Within r2SCAN+rVV10, tetragonal Na2K2SSe [P4mm, No. 99] (remark: doubtful) is found to have a harmonic mean of the directional hole effective masses of 1.731 m₀.

wurtzite zinc telluride ([0001], [1-100] shear strain component = +3.38%) was studied in PBEsol, where its strain-induced change in total energy equals 1.926 meV per atom and its shear stress equals 0.654 GPa.